Simulation summary

the gas-phase reaction MoCl4(thf)2 → MoCl4(thf) + THF, thf: tetrahydrofuran by a collision-limit estimate on ωB97M-V//PBE0-D3(BJ) (remark: not checked against measurements) -> upper bound on log10(k∞/s⁻¹) at 200 °C 12.3